Computed values

MoSi2 [I4/mmm] (C11b structure, in tension along [110], other stresses relaxed) was studied in r²SCAN (remark: past the first instability in r2SCAN), where its true tensile stress (at 27.5% tensile strain) equals 38.8 GPa.

An ordered alloy with Sn substituting for 1 of 16 Si atoms in silicon (Si) [Fd-3m, #227] (neutral Si15Sn supercell, space group F-43m, uniaxial tension along [111], all other stress components relaxed) was studied in r²SCAN, where its true tensile stress (at 15% tensile strain) equals 18.8 GPa, its true tensile stress (at 17.5% tensile strain) equals 19.1 GPa, its true tensile stress (at 20% tensile strain) equals 18.7 GPa and its true tensile stress (at 22.5% tensile strain) equals 16.5 GPa.

cobalt disilicide (CoSi2) [Fm-3m, #225] (fluorite-type structure, in uniaxial strain normal to (100), lateral lattice held) was studied in GGA-PBEsol (remark: past the first instability in r2SCAN), where its true tensile stress (at 27% tensile strain) equals 32.3 GPa, its true tensile stress (at 30% tensile strain) equals 33.6 GPa, its true tensile stress (at 33% tensile strain) equals 34.9 GPa, its true tensile stress (at 36% tensile strain) equals 35.9 GPa, its true tensile stress (at 39% tensile strain) equals 36.6 GPa and its true tensile stress (at 42% tensile strain) equals 37.1 GPa.

Within RPBE, indium phosphide (InP) [F-43m, #216] (tensile axis ∥ [110], all other σ_ij = 0) is found to have a true tensile stress (at 15% tensile strain) of 8.27 GPa, a true tensile stress (at 17.5% tensile strain) of 8.93 GPa, a true tensile stress (at 20% tensile strain) of 9.43 GPa, a true tensile stress (at 22.5% tensile strain) of 9.78 GPa, a true tensile stress (at 25% tensile strain) of 9.95 GPa and a true tensile stress (at 27.5% tensile strain) of 9.95 GPa.

Al [Fm-3m] (in tension along [111], other stresses relaxed) was studied in r²SCAN, where its true tensile stress (at 1% tensile strain) equals 1.18 GPa, its true tensile stress (at 2.5% tensile strain) equals 2.82 GPa, its true tensile stress (at 5% tensile strain) equals 5.17 GPa, its true tensile stress (at 7.5% tensile strain) equals 7.20 GPa, its true tensile stress (at 10% tensile strain) equals 8.85 GPa and its true tensile stress (at 12.5% tensile strain) equals 10.2 GPa.

TiN [Fm-3m] (in tension along [111], other stresses relaxed) was studied in r²SCAN, where its true tensile stress (at 15% tensile strain) equals 60.9 GPa.

cerium dioxide (CeO2) [Fm-3m, #225] (C1 (fluorite) structure, fully relaxed tensile deformation in the [110] direction) was studied in RPBE (remark: past the first instability in r2SCAN), where its true tensile stress (at 15% tensile strain) equals 11.0 GPa, its true tensile stress (at 17.5% tensile strain) equals 11.6 GPa, its true tensile stress (at 20% tensile strain) equals 12.1 GPa, its true tensile stress (at 22.5% tensile strain) equals 12.3 GPa, its true tensile stress (at 25% tensile strain) equals 12.4 GPa and its true tensile stress (at 27.5% tensile strain) equals 12.3 GPa.

Within RPBE, aluminum nitride (AlN) [P63mc, #186] (hexagonal wurtzite, hydrostatic pressure held at 8 GPa, stretched along [0001], other stresses kept at their hydrostatic values, stress and strain zeroed after pressurization) is found to have a true tensile stress (at 15% tensile strain) of 44.1 GPa, a true tensile stress (at 17.5% tensile strain) of 45.5 GPa, a true tensile stress (at 18.8% tensile strain) of 45.0 GPa and a true tensile stress (at 20% tensile strain) of 43.8 GPa.

Within r²SCAN, iridium (Ir) [Fm-3m, #225] (tensile axis ∥ [221], all other σ_ij = 0) is found to have a true tensile stress (at 1% tensile strain) of 6.16 GPa, a true tensile stress (at 2.5% tensile strain) of 14.3 GPa and a true tensile stress (at 5% tensile strain) of 25.3 GPa.

SiC [P63mc] (4H polytype, in tension along [2-1-10], other stresses relaxed) was studied in GGA-PBEsol, where its true tensile stress (at 30% tensile strain) equals 55.8 GPa and its true tensile stress (at 32.5% tensile strain) equals 55.4 GPa.

Within r²SCAN, tungsten (W) [Im-3m, #229] (tensile axis ∥ [111], all other σ_ij = 0) is found to have a true tensile stress (at 1% tensile strain) of 3.94 GPa, a true tensile stress (at 2.5% tensile strain) of 9.01 GPa, a true tensile stress (at 5% tensile strain) of 15.9 GPa, a true tensile stress (at 7.5% tensile strain) of 21.9 GPa, a true tensile stress (at 10% tensile strain) of 25.9 GPa and a true tensile stress (at 12.5% tensile strain) of 29.9 GPa.

CaF2 [Fm-3m] (fluorite-type structure, in tension along [100], other stresses relaxed) was studied in RPBE (remark: past the first instability in r2SCAN), where its true tensile stress (at 42.5% tensile strain) equals 31.6 GPa, its true tensile stress (at 45% tensile strain) equals 31.8 GPa, its true tensile stress (at 47.5% tensile strain) equals 32.0 GPa, its true tensile stress (at 50% tensile strain) equals 32.0 GPa, its true tensile stress (at 52.5% tensile strain) equals 31.9 GPa and its true tensile stress (at 55% tensile strain) equals 31.7 GPa.

Within RPBE, tantalum nitride (TaN) [Fm-3m, #225] (tensile axis ∥ [100], all other σ_ij = 0) (remark: in r2SCAN the structure is unstable, or nearly so, even before it's strained) is found to have a true tensile stress (at 1% tensile strain) of 5.97 GPa, a true tensile stress (at 2.5% tensile strain) of 12.7 GPa, a true tensile stress (at 5% tensile strain) of 18.8 GPa, a true tensile stress (at 7.5% tensile strain) of 21.1 GPa, a true tensile stress (at 10% tensile strain) of 22.2 GPa and a true tensile stress (at 11.3% tensile strain) of 22.5 GPa.

nickel monoaluminide (NiAl) [Pm-3m, #221] (relaxed [111] tensile loading at a fixed hydrostatic pressure of 4 GPa, with the pressurized crystal as the stress and strain reference) was studied in r²SCAN, where its true tensile stress (at 1% tensile strain) equals 3.28 GPa, its true tensile stress (at 2.5% tensile strain) equals 7.69 GPa, its true tensile stress (at 5% tensile strain) equals 13.9 GPa, its true tensile stress (at 7.5% tensile strain) equals 18.7 GPa, its true tensile stress (at 10% tensile strain) equals 22.2 GPa and its true tensile stress (at 12.5% tensile strain) equals 24.8 GPa.

Within RPBE, germanium (Ge) [Fd-3m, #227] (one-dimensional strain normal to (110), laterally clamped) is found to have a true tensile stress (at 1.2% tensile strain) of 1.36 GPa, a true tensile stress (at 3% tensile strain) of 3.18 GPa, a true tensile stress (at 6% tensile strain) of 5.77 GPa, a true tensile stress (at 9% tensile strain) of 7.72 GPa, a true tensile stress (at 12% tensile strain) of 9.20 GPa and a true tensile stress (at 15% tensile strain) of 10.4 GPa.

titanium (Ti) [P63/mmc, #194] (tensile axis ∥ [0001], all other σ_ij = 0) was studied in GGA-PBEsol (remark: in r2SCAN the structure is unstable, or nearly so, even before it's strained; sensitive to the electronic smearing), where its true tensile stress (at 27.5% tensile strain) equals 21.0 GPa, its true tensile stress (at 30% tensile strain) equals 22.4 GPa, its true tensile stress (at 32.5% tensile strain) equals 23.5 GPa, its true tensile stress (at 35% tensile strain) equals 24.4 GPa, its true tensile stress (at 37.5% tensile strain) equals 25.1 GPa and its true tensile stress (at 40% tensile strain) equals 25.6 GPa.